Simulation summary

## BiSbSeTe2 (C2/m), ordered, space group C2/m, 67% unlike pairs
HSE03 results
remark: doubtful: it includes the strain energy of another functional's geometry
energy relative to the C2/m order with 56% unlike pairs: 1.230 meV/atom